| crystal | space group | system | expt. | theory | E_f [eV/atom] |
|---|---|---|---|---|---|
| NaTlMg6Se2S6 | Fm-3m | - | - | DFT (r2SCAN) | -1.34 |
| BaTi(CN2)F4 | C2/m | - | - | r2SCANh | -2.58 |
| Cu₂HgSe₄Si | I4̄2m, No. 121 | - | - | DFT (r2SCAN) | -0.35 |
| C20H56Br | Pm | - | - | r2SCAN+rVV10 | -0.19 |
| AsKO₇P₂ | P1̄, No. 2 | without spin polarization | - | DFT (r2SCAN) | -2.12 |
| AlInS₂Se₃ | Cc, No. 9 | - | - | DFT (r2SCAN) | -0.62 |
| Cu₂GeTe₄Zn | Pc, No. 7 | - | - | hybrid DFT (HSE06) | -0.30 |
| IPbTe₄Tl₃Zr | P2₁/c, No. 14 | - | - | r2SCAN+rVV10 | -0.67 |
| MoRu₂W | Pmm2, No. 25 | - | - | SCAN | 0.08 |
| Rh2In3 | P-3m1 | no spin | - | DFT (r2SCAN) | -0.46 |
| NaSb₂Th | Pbcm, No. 57 | - | - | optB86b-vdW | -0.55 |
| Sb₂Te₃ (antimony telluride) | Pnma, No. 62 | - | Sb2Te3 (R-3m): formation enthalpy = -56.49 kJ/mol (273 K, metal solution calorimetry) | r2SCAN+rVV10 | -0.11 |
| AlCoFe₁₄ | Cmmm, No. 65 | - | - | DFT (r2SCAN) | -0.07 |
| In2Ga2SiTe4 | C2 | - | - | r2SCAN+rVV10 | -0.33 |
| O₇Te₂Tl₂ | P1, No. 1 | - | - | DFT (r2SCAN) | -0.93 |
| TiVO3 | R3c | - | - | DFT (r2SCAN) | -2.98 |
| HfO2 | C2/m | - | HfO2 (phase not stated): formation enthalpy = -1113.5 kJ/mol (298 K) | DFT (r2SCAN) | -3.72 |
| Cd2InAsS2 | Cmc21 | - | - | hybrid DFT (HSE06) | -0.60 |
| C15 Al₂Ca | Fd3̄m, No. 227 | - | formation enthalpy = -100 kJ/mol | DFT (r2SCAN) | -0.37 |
| Al₂TiO₅ (aluminum titanate) | Pnma, No. 62 | - | Al2TiO5 (Cmcm): formation enthalpy = -2625.5 kJ/mol (298 K) | DFT (r2SCAN) | -3.27 |
| (B3P4H16)(BF4) | P1 | - | - | r2SCAN+rVV10 | -0.70 |
| C₂Hf₄InSn | P6̄m2, No. 187 | - | - | DFT (r2SCAN) | -0.83 |
| Cu₃O₆Y₂ | C2/m, No. 12 | - | - | r2SCAN+U | -2.13 |
| HgIn | I4₁md, No. 109 | - | - | DFT (r2SCAN) | 0.01 |